First-principles data

- HfZrZn4 [F-43m], Al substituting for Zn, 1 in 16: r2SCAN+SOC N(E) within ~0.4 eV of EF 0.888 states/eV per atom